First-principles data

junction between Zn0.875Mg0.125O and Mg0.25Cd0.25Zn0.5O, strained to Zn0.875Mg0.125O (101̄0) by HSE06 with spin–orbit coupling (remark: this method failed a lab check: barrier for holes) => hole barrier from the first layer into the second 0.131 eV
2D heterostructure PdS₂/MoSeTe by HSE06 with r2SCAN's spin-orbit shift => calculated lower sheet's gap 1.59 eV, calculated upper sheet's gap 2.21 eV
Ga₂O₃(011̄2) (R3̄c) covered by HfSe₃(001) (P2₁/m), fit 2 by r2SCAN+rVV10 => work of separation 0.441 J/m², shortest distance across 2.98 Å, interface dipole -0.647 eV
Fe7GaAl4 (Cm) by DFT-r2SCAN => density 6.21 g/cm³, energy above competing phases 61 meV/atom, cohesive energy 4.31 eV/atom, states at Fermi level 0.49 per eV per atom
La₂Si₂O₇(001) (P2₁/c) covered by V₂GaC(0001) (P6₃/mmc) by r2SCAN+rVV10 (remark: this method failed a lab check: work of separation) => work of separation 1.68 J/m²
P63/mmc PdTe(10-10) on Pnma GeSe(100) by r2SCAN+rVV10 => shortest distance across 3.08 Å, interface dipole 0.291 eV
Tc(0001) (P6₃/mmc) covered by Fe(110) (Im3̄m) by r2SCAN+rVV10 => work of separation 4.88 J/m², shortest distance across 2.43 Å, contact potential 0.362 eV
I41/amd WB(001) on Fdd2 TiP2S6(110) by r2SCAN+rVV10 => shortest distance across 1.82 Å, interface dipole -0.882 eV
F-43m ZnTe(110) on Fm-3m Cs2PbCl6(110) by r2SCAN+rVV10 with HSE06 band edges => valence offset (film less substrate) 1.93 eV, conduction offset (film less substrate) 1.54 eV
Cu₂ZnGeS₄(001) (I4̄2m) covered by SrPd₂(100) (Fd3̄m) by r2SCAN+rVV10 (remark: this method failed a lab check: work of separation) => work of separation 1.73 J/m²
Cmcm TiSi2(010) on P-4m2 InGaAs2(100) [zincblende (110)] by r2SCAN+rVV10 with HSE06 band edges (remark: this method failed a lab check: a barrier's change between two metals on one substrate) => electron barrier 0.0524 eV, hole barrier 0.507 eV
2D heterostructure GeSe/InSe by r2SCAN+rVV10 => binding energy 16.0 meV/Å², spacing 3.34 Å, interface dipole 0.0174 eV
As₂S₃(010) (P2₁/c) covered by MgB₄(001) (Pnma) by r2SCAN+rVV10 with HSE06 band edges => valence offset (film less substrate) 1.69 eV, conduction offset (film less substrate) -0.338 eV
ZrN(100) (Fm3̄m) covered by TaN(100) (Fm3̄m) by r2SCAN+rVV10 => work of separation 4.04 J/m², shortest distance across 2.22 Å, contact potential 0.793 eV
TaSi₂ deposited on InP(110) by DFT-r2SCAN => interface energy 1.62 J/m²
HfSiO₄(110) (I4₁/amd) covered by Sr₂Nb₅O₉(001) (P4/mmm) by r2SCAN+rVV10 (remark: this method failed a lab check: work of separation) => work of separation 0.782 J/m²
junction between β-Ga₁.₇₅Al₀.₂₅O₃ and β-Al₀.₅In₀.₂₅Ga₁.₂₅O₃, strained to β-Al₀.₅In₀.₂₅Ga₁.₂₅O₃ (001) by a dielectric-dependent hybrid with spin–orbit coupling => electron barrier from the first layer into the second 0.0201 eV, calculated first layer's gap 5.15 eV, calculated second layer's gap 5.11 eV
CsPbCl₃(110) (Pm3̄m) covered by NiGe(101) (Pnma) by r2SCAN+rVV10 (remark: this method failed a lab check: work of separation) => work of separation 0.760 J/m²
RbLaO₂(101̄1) (R3̄m) covered by InSe(0001) (P6₃/mmc) by r2SCAN+rVV10 => work of separation 0.211 J/m², shortest distance across 3.22 Å, interface dipole 1.14 eV
Fm-3m KI(100) on R-3m RbSmS2(0001) by r2SCAN+rVV10 => work of separation 0.239 J/m², shortest distance across 3.03 Å, interface dipole 1.50 eV
CdS(101̄0) (P6₃mc) covered by Mo(110) (Im3̄m) by r2SCAN+rVV10 => shortest distance across 2.42 Å, interface dipole 0.123 eV
TiN(100) (Fm3̄m) contact on InTaO₄(110) (P2/c) by r2SCAN+rVV10 with HSE06 band edges (remark: this method failed a lab check: a barrier's change between two metals on one substrate) => electron barrier 1.48 eV, hole barrier 3.88 eV
NbSe₂(0001) (P6₃/mmc) contact on CuGaTe₂(103) (I4̄2d) by r2SCAN+rVV10 with HSE06 band edges (remark: this method failed a lab check: a barrier's change between two metals on one substrate) => electron barrier 1.00 eV, hole barrier 0.196 eV
PtSb(101̄0) (P6₃/mmc) covered by Sn(110) (I4₁/amd) by r2SCAN+rVV10 => work of separation 1.19 J/m², shortest distance across 2.75 Å, contact potential -0.0764 eV